First-principles data

| compound | space group | method | magnetic moment [μB/atom] | measured |
|---|---|---|---|---|
| Cr4AlZnS8 | F-43m, no. 216 | r²SCAN | 0.90 | - |
| Ru3Ba2O10 | C2/m, no. 12 | r²SCAN | 0.00 | - |
| VZrGe | I4/mmm, no. 139 | r²SCAN | 0.00 | - |
| SnNiO3 | R-3, no. 148 | r2SCAN+U | 0.00 | - |
| SnCoF6 | R-3, no. 148 | r2SCAN+U | 0.00 | - |
| Sr3GdRhO6 | R-3c | r²SCAN | 0.64 | - |
| CrLi5Cl8 | Cmmm, no. 65 | r2SCAN+U | 0.21 | - |
| Zr6NiCl15 | Im-3m, no. 229 | r²SCAN | 0.05 | - |
| EuZnAsF | P4/nmm | r²SCAN | 0.00 | - |
| V4SrO10 | Cm, no. 8 | r2SCAN+U | 0.13 | - |
| MnCuO3F | Imma, no. 74 | r2SCAN+U | 0.00 | - |
| TaFe3Sr3Si2O14 | P321, no. 150 | r2SCAN+U | 0.22 | - |
| GdNO5H2 | P2_1, no. 4 | r2SCAN+rVV10 | 0.00 | - |
| CrScZnS4 | Imma, no. 74 | r²SCAN | 0.00 | - |
| inverse weberite ZnFeF5·2H2O | - | r2SCAN+U | 0.00 | - |
| AgCaF4 | I4/mcm, no. 140 | r²SCAN | 0.00 | - |
| barringerite (Fe2P) | - | r²SCAN | 1.05 | saturation moment per atom = 0.98 μB (hexagonal) |
| ordered W0.5Mo0.5O2 | Cmmm, no. 65 | r2SCAN+U | 0.67 | - |
| MnBaPF | P4/nmm, no. 129 | r²SCAN | 0.00 | - |
| InV2O5 | Cmcm | r2SCAN+U | 0.38 | - |
| Nb2Ni4O9 | Pbcn, no. 60 | r2SCAN+U | 0.00 | - |
| Mo2CrS4 | C2/c, no. 15 | r²SCAN | 0.00 | - |
| brannerite Ti2UO6 | - | r2SCAN+U | 0.22 | - |
| Cu2YO4 | C2/c, no. 15 | r²SCAN | 0.00 | - |
| NH4FeBr3 | P1, no. 1 | r2SCAN+U+rVV10 | 0.00 | - |
| TiVO4 | Pmn21 | r2SCAN+U | 0.17 | - |
| ZnCe2BaS5 | I4/mcm, no. 140 | r²SCAN | 0.22 | - |
| Ba3CuRu2O9 | P21/m | r²SCAN | 0.00 | - |
| Zr6FeCl15 | Im-3m, no. 229 | r2SCAN+rVV10 | 0.05 | - |
| SrFePO4F2 | P2_1/c, no. 14 | r2SCAN+U | 0.00 | - |
| Fe2MnF6 | P4_2/mnm, no. 136 | r2SCAN+U | 0.00 | - |
| Ba2Ag(PO4)2 | C2/m | r²SCAN | 0.00 | - |